Simulation summary

| Formula | Functional | Valence band offset of In₄Te₃ with respect to ZnS [eV] | Conduction band offset of In₄Te₃ with respect to ZnS [eV] |
|---|---|---|---|
| In₄Te₃(010)/cubic ZnS(110) | r2SCAN+rVV10 with HSE06 band edges | 1.81 | -1.13 |